First-principles data

LaMn6Sn6 (space group P6/mmm), (10-10) surface; RPBE; RPBE adsorption energy of H: -0.36 eV; RPBE adsorption energy of N: -0.26 eV; hydrogen adsorption energy minus nitrogen adsorption energy calculated with the RPBE functional: -0.095 eV
cadmium diarsenide (space group I4₁22); r²SCAN+rVV10; heat of formation: -0.13 eV atom⁻¹ [lab value: formation enthalpy -17.5 kJ/mol (tetragonal, 298 K)]
strontium peroxide (space group C2/c); r²SCAN+rVV10; G: 24 GPa; Young's modulus: 63 GPa
Pr₃TaO₄I₆ (space group P6₃/m); r²SCAN+rVV10 (remark: 4f moments left out); magnetization M: 0.00 Bohr magnetons per atom
Ba₅Tl₂I₂ (space group Cmce); HSE06 hybrid DFT; theoretical minimum direct band gap: 0.25 eV
Ca₂Au₆Sb (space group P3̄m1), (112̄0) face; r2SCAN meta-GGA; γ_surf: 0.74 J/m2
BaHf₄S₈ (space group R3̄m), neutral sulfur vacancy defect, S-rich; r²SCAN+rVV10; E_form: 4.46 eV
DyAgO₂ (space group R3̄m); r2SCAN meta-GGA (remark: 4f moments left out); magnetization M: 0.00 Bohr magnetons per atom
germanium-I, zinc substitutional; the study of a defect (r²SCAN, against HSE06's band edges); ΔHf of the defect at EF = E_VBM + Eg/2 in its most favorable growth limit: 0.67 eV
InSnBr₃ (space group R3c); HSE06 hybrid DFT; theoretical E_gap: 3.58 eV
antiperovskite La₃AlN, (211) face; r²SCAN+rVV10; γ_surf: 1.18 J/m2
Ba3SiO5 (space group I4/mcm); r²SCAN+rVV10 (remark: or more); hole effective mass in the heaviest direction: 50 m0
HoPtIn (space group P6̄2m), face: (0 0 1); a learned potential, on slabs that it relaxed and DFT didn't; average surface energy of the equilibrium crystal shape from slabs relaxed with a machine-learned potential rather than DFT: 1.50 J/m2; percentage area of the dominant form in the equilibrium habit, from slabs optimised with a machine-learned interatomic potential and not DFT: 50 %; Wulff shape flatness (MLIP-relaxed slabs, no DFT relaxation): 1.098; elongation of the equilibrium crystal shape from slabs relaxed with a machine-learned potential rather than DFT: 1; sphericity Ψ of the Wulff construction from slabs optimized with a machine-learned interatomic potential and not with DFT: 0.96; {001} contribution to the surface area of the equilibrium crystal shape (ECS), from slabs optimized with an ML potential rather than DFT: 1 %
Nb₃Mo₁₃ (space group Pm3̄m); r2SCAN meta-GGA; minimum anti-site pair energy: 0.01 eV
Y₄CO₃ (space group Pm3̄m); r2SCAN meta-GGA; bulk modulus: 154 GPa
Ca4HfN4 (space group P-1); a search for surface states (r²SCAN); theoretical surface electronic gap from a semilocal exchange-correlation functional: 1.07 eV
Ta₃Ga₂N (space group P4₁32), (211) face; r²SCAN+rVV10; γ_surf: 2.43 J/m2
Ru₂B₃ (space group P6₃/mmc), (101̄0) face, slab: large; the study of adsorption in HSE06 (starting from r²SCAN's structures); HSE06 adsorption energy of H₂O: -0.66 eV; HSE06 adsorption energy of NH₃: -1.46 eV; H₂O adsorption energy minus NH₃ adsorption energy with the HSE06 hybrid functional: 0.804 eV
FeNbS₃ (space group P2₁/m); r²SCAN+rVV10; mean atomic volume: 19.4 Å3/atom
Cu2MgO4 (space group I41/a), (110) surface; r2SCAN meta-GGA; γ_surf: 1.44 J/m2
NbNi15Si24 (space group P3m1), (10-10) surface, no spin; r2SCAN meta-GGA; γ_surf: 1.42 J/m2
CuAlP₂S₆ (space group R3); r²SCAN+rVV10; magnetization M: 0.00 Bohr magnetons per atom
Cs₆Mn₃Cl₁₄ (space group P3); r²SCANh; mean atomic volume: 37.8 Å3/atom
BiSe2 (space group C2/m), (001) surface; r²SCAN+rVV10; γ_surf: 0.26 J/m2